Simulation summary

Formula & Symmetry & Functional & Result \\
\hline
BiMgO(AsO4) & P-1 & r2SCAN & shear modulus 39.8 GPa; tensile modulus 100 GPa; ν 0.26; crystal density 6.07 g cm⁻³; K 66.8 GPa; universal elastic anisotropy index 1.5 \\
Ca2UHfN4 & P2/m & r2SCAN & magnetic moment 0.2 μB/atom \\
Rb3SiF7 & P4/mbm & HSE06 & theoretical energy gap 8.1 eV \\
BaNb2N4 & Cc & r2SCAN & nearest-neighbour bond length d(Nb–N) 1.91 angstrom; nearest-neighbour bond length d(Ba–N) 2.67 angstrom \\
orthorhombic Ir₂TiSi & Cmcm & r2SCAN & second-order elastic constant C44 103 GPa; second-order elastic constant C55 102 GPa; second-order elastic constant C66 91.8 GPa \\
rhombohedral Gd₂H₄Se & R3̄m & r2SCAN & E_hull 0.0 meV/atom; E_coh per atom 3.94 eV atom⁻¹; crystal density 7.24 g cm⁻³ \\
orthorhombic Rb₂AgCuF₈ & Immm & r²SCAN shifted to the HSE06 gap & threshold energy for direct absorption of 1 per micrometer 4.18 eV; theoretical E_onset − Eg 0.33 eV; threshold energy for direct absorption of 10 per micrometer 4.93 eV; direct optical absorption coefficient α at λ = 589 nm 0.00 per μm; ideal solar cell efficiency for a 0.5 μm thick absorber with direct absorption only 0.0 % \\
tetragonal Mg₄Pd₅Au & P4/mmm & r2SCAN & volume 16 Å3/atom \\